Calculations on C$_{14}$H$_{16}$Ag$_2$F$_6$N$_6$O$_8$S$_2$ (space group C2/m, monoclinic) with r2SCAN+rVV10 yield an effective hole mass parallel to b of 1.6 m_e and a m$_h$* at 22° from [101] of 2.4 m_e.
With DFT-r2SCAN, we obtain for SrGeTeO$_6$ (space group P-31c, trigonal) a m$_h$ (∥ ab) of 7.9 m_e and a hole effective mass along the c axis of 5.8 m_e.
Calculations on Sr$_3$In$_2$N$_4$ (space group C2/c, monoclinic) with DFT-r2SCAN yield a hole effective mass at 26 degrees from the crystallographic c direction of 0.51 m_e, an effective hole mass m$_h$ parallel to [101] of 1.3 m_e and an effective hole mass parallel to b of 2.4 m_e.
With DFT-r2SCAN, we obtain for SrGa$_2$Ge$_2$O$_8$ (space group P2$_1$/c, monoclinic) a hole effective mass at 3 degrees from the crystallographic c direction of 4.5 m_e, an effective hole mass parallel to b of 18 m_e and a hole effective mass m$_h$* at 3° from the (100) normal of 31 m_e.